When the reaction O-H* + Ru(EtCp)2 → O-Ru(EtCp)* + EtCpH (Ru(EtCp)2 = bis(ethylcyclopentadienyl)ruthenium) at a full inhibitor layer of 1,2,4-triazole (bound by triazole + OH* → C2H2N3* + H2O; 3.4 per nm²) on amorphous SiO2 surface bearing 4.1 OH groups per nm² (in-plane cell area 1.45 nm²) is calculated with r²SCAN+rVV10 (remark: not checked against measurements; from a constrained structure, not a true saddle; one patch of a glass that a learned potential made; the slab has a lower form), the ΔETS (vs. separated reactants) is 5.32 eV and the barrier height measured from the adsorbed state is 6.11 eV. When the reaction [C2H3O2]* + Mo(C6H6)2 → [C2H3O2]Mo(C6H6)* + C6H6 at a full inhibitor layer of acetic acid (bound by AcOH → C2H3O2* + ½ H2; 5.6 per nm²) on clean TiN (100) facet (in-plane cell area 1.78 nm²) is calculated with r²SCAN+rVV10 (remark: not checked against measurements; a structure isn't fully relaxed; from a constrained structure, not a true saddle), the ΔETS (vs. separated reactants) is 3.13 eV.